gaseous GeF3(NH2), name: aminotrifluorogermane by binary-encounter-Bethe (BEB) theory on G0W0 levels//ωB97X-D3(BJ) (remark: not checked against measurements) => 12 eV total electron ionisation (EI) cross-section 0.00511 Å², 15 eV total electron ionisation (EI) cross-section 0.219 Å², 20 eV total electron ionisation (EI) cross-section 1.46 Å², 30 eV total electron ionisation (EI) cross-section 4.14 Å², 50 eV total electron ionisation (EI) cross-section 6.94 Å², 70 eV total electron ionisation (EI) cross-section 8.03 Å²
gaseous SiMe3(OAc), name: (acetato)trimethylsilane by binary-encounter-Bethe (BEB) theory on Hartree-Fock orbitals with an ωB97M-V threshold (remark: not checked against measurements) => 12 eV total electron ionisation (EI) cross-section 0.213 Å², 15 eV total electron ionisation (EI) cross-section 1.24 Å²
gaseous As(CF3)2, name: bis(trifluoromethyl)arsenic by binary-encounter-Bethe (BEB) theory on G0W0 levels//ωB97X-D3(BJ) (remark: not checked against measurements) => 12 eV total electron ionisation (EI) cross-section 0.148 Å², 15 eV total electron ionisation (EI) cross-section 0.711 Å², 20 eV total electron ionisation (EI) cross-section 2.37 Å², 30 eV total electron ionisation (EI) cross-section 6.33 Å², 50 eV total electron ionisation (EI) cross-section 10.6 Å², 70 eV total electron ionisation (EI) cross-section 12.4 Å²
gaseous CCl3I, name: trichloroiodomethane by binary-encounter-Bethe (BEB) theory on G0W0 levels//ωB97X-D3(BJ) (remark: not checked against measurements) => 12 eV total electron ionisation (EI) cross-section 0.738 Å², 15 eV total electron ionisation (EI) cross-section 3.20 Å², 20 eV total electron ionisation (EI) cross-section 7.33 Å², 30 eV total electron ionisation (EI) cross-section 12.7 Å², 50 eV total electron ionisation (EI) cross-section 16.7 Å², 70 eV total electron ionisation (EI) cross-section 17.1 Å²
gaseous GeCl3(OiPr), name: trichloro(isopropoxy)germane by binary-encounter-Bethe (BEB) theory on G0W0 levels//ωB97X-D3(BJ) (remark: not checked against measurements) => 12 eV total electron ionisation (EI) cross-section 0.0841 Å², 15 eV total electron ionisation (EI) cross-section 2.28 Å², 20 eV total electron ionisation (EI) cross-section 7.61 Å², 30 eV total electron ionisation (EI) cross-section 15.2 Å², 50 eV total electron ionisation (EI) cross-section 21.5 Å², 70 eV total electron ionisation (EI) cross-section 22.8 Å²
gaseous InCl3(py), name: trichloro(pyridine)indium by binary-encounter-Bethe (BEB) theory on Hartree-Fock orbitals with an ωB97M-V threshold (remark: not checked against measurements) => 12 eV total electron ionisation (EI) cross-section 0.619 Å², 15 eV total electron ionisation (EI) cross-section 3.58 Å²
gaseous GeCl3(OEt), name: trichloro(ethoxy)germane by binary-encounter-Bethe (BEB) theory on G0W0 levels//ωB97X-D3(BJ) (remark: not checked against measurements) => 12 eV total electron ionisation (EI) cross-section 0.0484 Å², 15 eV total electron ionisation (EI) cross-section 2.02 Å², 20 eV total electron ionisation (EI) cross-section 6.68 Å², 30 eV total electron ionisation (EI) cross-section 13.3 Å², 50 eV total electron ionisation (EI) cross-section 18.8 Å², 70 eV total electron ionisation (EI) cross-section 19.9 Å²